Q: What does r2SCAN give for a neutral selenium vacancy (V_Se) (site 4 of 4) in Cr₅CsSe₈ (C2/m) (periodic cell with 28 atoms)?
A: The cell spin magnetic moment is 32 Bohr magnetons and the maximum atom-resolved spin moment is 3.618 Bohr magnetons.